First-principles data

Crystal; System; Method; Remark; Result
gas-phase ion-pair formation e⁻ + BMe2F → BMe2⁺ + F⁻ + e⁻; -; ωB97M-V//ωB97X-D3(BJ); not checked against measurements; Eth (thermochemical, 0 K) 9.89 eV
gaseous SiH2(NiPr2)⁺; cation of: (diisopropylamido)dihydridosilicon; ωB97M-V//ωB97X-D3(BJ); -; spin multiplicity of the ground state 1
interstitial molecular N2 in low-density amorphous InGaZnO4 (ρ = 5.24 g/cm³); at a site beside a void where it rests at charge 0 as an N2 molecule, with N bonded to no metal, and N bonded to no metal, Fermi level at the conduction band minimum, against N2 gas; HSE06 (relaxed in HSE06); "a learned potential made the glass; not checked against measurements; without dispersion; one site in one model"; charged-state formation energy (q = 0) 0.43 eV
gaseous TaO(NH2); name: amidooxotantalum; ωB97M-V//ωB97X-D3(BJ); spin-contaminated; spin multiplicity of the ground state 1